Simulation summary

r2SCAN meta-GGA run on BaPF in Cmcm finished: T_vis of a 10 nm film = 85 %
r2SCAN meta-GGA run on tetragonal sodium magnesium palladium hydride (Na2MgPdH6) in P4/mmm, tetragonal finished: T_vis of a 10 nm film = 76 %
r2SCAN meta-GGA run on orthorhombic strontium palladium gold germanide (Sr3Pd2Au2Ge4) in Immm, orthorhombic finished: T_vis of a 10 nm film = 36 %
r2SCAN meta-GGA run on hexagonal intermetallic LiRh in P-6m2, hexagonal finished: T_vis of a 10 nm film = 22 %
r2SCAN meta-GGA run on tetragonal ScGeSe in P4/nmm, tetragonal finished: T_vis of a 10 nm film = 38 %
r2SCAN meta-GGA run on Sr2NiAsN in P4/mmm finished: T_vis of a 10 nm film = 51 %
r2SCAN meta-GGA run on orthorhombic calcium copper phosphide (CaCuP2) in Cmcm, orthorhombic finished: T_vis of a 10 nm film = 44 %
r2SCAN+rVV10 run on BaPtAs in P-6m2 finished: T_vis of a 10 nm film = 46 %
r2SCAN+rVV10 run on orthorhombic LaTe2S in Cmcm, orthorhombic finished: T_vis of a 10 nm film = 52 %
r2SCAN meta-GGA run on KAgF5 in C2/m finished: T_vis of a 10 nm film = 80 %
r2SCAN meta-GGA run on monoclinic strontium nickel germanide (Sr3Ni2Ge4) in C2/m, monoclinic finished: T_vis of a 10 nm film = 42 %